Within DFT-PBE, orthorhombic PtPdZn2 (space group Cmcm) is found to have a density of states within about 0.2 eV of the Fermi energy of 0.191 states/eV per atom.
Within DFT-PBEsol, TaNb4Ru5 (space group C2/m) is found to have a density of states within about 0.2 eV of the Fermi energy of 0.705 states/eV per atom.
orthorhombic TiNbO4(100) surface (space group Cmmm) (d_slab = 9.9 Å) was studied in DFT-PBE, where its density of states within about 0.2 eV of the Fermi energy equals 0.416 states/eV per atom.
Within DFT (LDA), the (11-20) surface of LaGa2 (space group P6/mmm) (10.7 Å film) is found to have a density of states within about 0.2 eV of the Fermi energy of 0.896 states/eV per atom.
The (111) surface of Au (space group Fm-3m) (16.5 Å film) was studied in revPBE+D3(BJ), where its density of states within about 0.2 eV of the Fermi energy equals 0.300 states/eV per atom.
The (100) surface of ZrTi5N6 (space group C2/m) (12.8 Å film) was studied in DFT-PBEsol, where its density of states within about 0.2 eV of the Fermi energy equals 0.418 states/eV per atom.
monoclinic AgCu2Al3(100) surface (space group C2) (d_slab = 9.1 Å) was studied in optB88-vdW (remark: doubtful), where its density of states within about 0.2 eV of the Fermi energy equals 0.350 states/eV per atom.
Within DFT-PBEsol, tetragonal LiGe(110) surface (space group I4_1/a) (d_slab = 3.5 Å) is found to have a density of states within about 0.2 eV of the Fermi energy of 0.307 states/eV per atom.